Compound & Symmetry & Functional & Formation enthalpy [eV/atom] \\
\hline
Al1 Fe1 Si1 & I4mm & r²SCAN & -0.2 \\
Co5 Rh4 & I4/mmm & r²SCAN & 0.0 \\